DFT results

Calculations on one C atom replacing Si in the vicinity of the SiO₂/4H-SiC(11̄00) interface (1.1 Å into the 4H-SiC from interface 1, at a site bonded to 3 C + 1 O) with TASK (remark: one site in one model; shallow levels aren't counted) yield an equilibrium defect charge for any Fermi-level position in the band gap of 4H-SiC of 0.00 e.